Calculated properties

β-Si₃N₄(0001) covered with NH₂ (6.0 nm⁻²) and NH (6.0 nm⁻²), band of the bend of NH bonded to two Si (the higher in wavenumber of 2 such; 3 modes per cell) at the reacting site before the step N-H* + HfI4 → N-HfI3* + HI, 1.5 nm² surface cell / rev-vdW-DF2 (remark: not checked against measurements) / infrared band strength per cell for out-of-plane polarisation 38 km/mol
H-passivated Si(100)-2×1 surface made up of H–Si–Si–H dimers, band of the bend of SiH bonded to three Si (6 modes per cell) at the reacting site before the step Si-H* + Hf(NEt2)4 → Si-Hf(NEt2)3* + HNEt2, 1.2 nm² surface cell / DFT (PBEsol) (remark: not checked against measurements; rough, from few k-points) / in-plane infrared intensity Ix + Iy per cell 1700 km/mol
α-cristobalite SiO2(101) with 4.9 single silanols per nm², band of the twist of CH2 bonded to two C (the higher in wavenumber of 2 such; one mode per cell) at the reacting site after the step O-H* + Ir(MeCp)(chd) → O-Ir(chd)* + MeCpH (chd = 1,3-cyclohexadiene), 1.6 nm² cell / DFT (PBEsol) (remark: not checked against measurements; the product may have lower forms) / infrared band strength per cell for out-of-plane polarisation 0.2 km/mol
α-Al₂O₃(0001) (hydroxylated, bridging OH: 15.3 nm⁻²), band of the Al-O stretch of OH bonded to two Al (one mode per cell) at the reacting site after the step O-HfCl3* + H2O → O-HfCl2(OH)* + HCl (earlier: HfCl4 binds at O-H and loses Cl as HCl), 1.4 nm² surface cell / DFT (PBEsol) (remark: not checked against measurements; the product may have lower forms; less sure, as it couples to atoms that were held; rough, from few k-points) / in-plane infrared intensity Ix + Iy per cell 310 km/mol
clean Ru(0001), band of the W-C stretch of C bonded to O, Ru and W (mixed with the skeletal bend at C bonded to O and W; skeletal bend at W bonded to four C and four Ru; 2 modes per cell) at the reacting site after the step W(CO)5* → W(CO)4* + CO* (earlier: W(CO)6 dissociates at its bond to CO), 1.0 nm² surface cell / DFT (PBEsol) (remark: not checked against measurements; the product may have lower forms) / infrared band strength per cell for out-of-plane polarisation 8.4 km/mol
a-InGaZnO₄ terminated by OH at an areal density of 6.9 nm⁻², band of the C-C stretch of CH3 bonded to C (mixed with the rock of CH3 bonded to C; the 2nd highest in wavenumber of 4 such; one mode per cell) at the reacting site before the step O-SiH2(NHtBu)* + H2O → O-SiH2(OH)* + tBuNH2 (earlier: SiH2(NHtBu)2 binds at O-H and loses NHtBu as tBuNH2), 1.2 nm² surface cell / rev-vdW-DF2 (remark: not checked against measurements; one small patch, and a learned potential made the glass) / infrared band strength per cell for out-of-plane polarisation 0.1 km/mol